DFT results

CrPd2Cu6 [C2/m]; PBEsol; ρ_calc: 9.643 g/cm3; mean NN distance: 2.528 angstrom; a-axis lattice constant: 11.05 angstrom; b-axis lattice constant: 3.622 angstrom; unit cell dimension c: 5.854 angstrom; conventional unit-cell parameter β: 108.3 deg